Simulation summary

When the reaction O-H* + Hf(MeCp)2Me(OMe) → O-Hf(MeCp)2(OMe)* + CH4 (Hf(MeCp)2Me(OMe) = methoxo(methyl)bis(methylcyclopentadienyl)hafnium) at a full inhibitor layer of bis(dimethylamino)dimethylsilane (bound by SiMe2(NMe2)2 + H* → SiC4H12N* + C2H7N; 2.1 per nm²), less one molecule per cell, on amorphous SiO2 film surface with an areal OH density of 4.1/nm² (1.45 nm² cell, gas at 10 Pa) is calculated with transition-state theory on r2SCAN+rVV10 (remark: not checked against measurements; one patch of a glass that a learned potential made; the reference layer relaxed to a lower form; the slab has a lower form; with estimated vibrations), the log10 of the first-order pre-exponential factor for reaction of the adsorbed species in s⁻¹ at 250 °C is 11.2 and the log10(k/s⁻¹) from the adsorbed state at 250 °C is 1.4.
When the reaction MoCl5 → MoCl4* + Cl* at a full inhibitor layer of butyltrihydroxysilane (bound by Si(nBu)(OH)3 → SiC4H11O3* + ½ H2; 5.4 per nm²) on bare W(110) surface (1.48 nm² cell, gas at 10 Pa) is calculated with transition-state theory on r2SCAN+rVV10 (remark: not checked against measurements; each molecule is taken to wait as the bound ion; from a constrained structure, not a true saddle; the adsorbed precursor is ionized, so this holds only at about one per cell; the inhibitors move aside, over an unknown barrier; with estimated vibrations), the log10 of the first-order pre-exponential factor for reaction of the adsorbed species in s⁻¹ at 400 °C is 11.4 and the log10(k/s⁻¹) from the adsorbed state at 400 °C is -28.8.
When the reaction HfCp(NMe2)3 → Hf(C5H5)(NMe2)2* + NMe2* (HfCp(NMe2)3 = (cyclopentadienyl)tris(dimethylamido)hafnium) at a full inhibitor layer of butylphosphonic acid (bound by BuPO3H2 → PC4H10O3* + ½ H2; 5.7 per nm²) on bare Ru(0001) surface (1.57 nm² cell, gas at 10 Pa) is calculated with transition-state theory on r2SCAN+rVV10 (remark: not checked against measurements; a surface atom is drawn up, over an unknown barrier; from a constrained structure, not a true saddle; the reference layer relaxed to a lower form; the top may be a constrained point on the way into the layer; with estimated vibrations), the log10 of the first-order pre-exponential factor for reaction of the adsorbed species in s⁻¹ at 250 °C is 8.4 and the log10(k/s⁻¹) from the adsorbed state at 250 °C is -54.3.
When the reaction Ru(dmbd)(CO)3 → Ru(CO)3* + dmbd* (Ru(dmbd)(CO)3 = tricarbonyl(2,3-dimethylbutadiene)ruthenium) at a full inhibitor layer of acetylacetone (enol) (bound by Hacac → C5H7O2* + ½ H2; 3.4 per nm²) on bare TiN(100) (1.78 nm² cell, gas at 10 Pa) is calculated with transition-state theory on r2SCAN+rVV10 (remark: not checked against measurements; from a constrained structure, not a true saddle; its electronic state is in doubt; with estimated vibrations), the log10 of the first-order pre-exponential factor for reaction of the adsorbed species in s⁻¹ at 250 °C is 11.1 and the log10(k/s⁻¹) from the adsorbed state at 250 °C is -48.4.
We ran transition-state theory on r2SCAN+rVV10 on the reaction N-[C4H8O]* + Ru(EtCp)2 → N-Ru(EtCp)* + [C4H8O]EtCp* (Ru(EtCp)2 = bis(ethylcyclopentadienyl)ruthenium) at a full inhibitor layer of butanal (bound by butanal → C4H8O*; 0.9 per nm²) on a-Si3N4 with an areal density of 4.3 per nm² for NH2 and 4.3 per nm² for NH (1.16 nm² cell, gas at 10 Pa) (remark: not checked against measurements; a structure isn't fully relaxed; from a constrained structure, not a true saddle; its edge-sharing tetrahedra may be unusually reactive; one patch of a glass that a learned potential made; the slab has a lower form; with estimated vibrations) and found that its log10 of the first-order pre-exponential factor for reaction of the adsorbed species in s⁻¹ at 250 °C is 12.9 and its log10(k/s⁻¹) from the adsorbed state at 250 °C is -43.8.
When the reaction MoCl5 → MoCl4* + Cl* at a full inhibitor layer of 1,3-diisopropylimidazol-2-ylidene (bound by IiPr → IiPr*; 0.9 per nm²) on amorphous Al2O3 film surface with an areal OH density of 7.2/nm² (1.11 nm² cell, gas at 10 Pa) is calculated with transition-state theory on r2SCAN+rVV10 (remark: not checked against measurements; from a constrained structure, not a true saddle; one patch of a glass that a learned potential made; the slab has a lower form; with estimated vibrations), the log10 of the first-order pre-exponential factor for reaction of the adsorbed species in s⁻¹ at 400 °C is 13.2 and the log10(k/s⁻¹) from the adsorbed state at 400 °C is 5.3.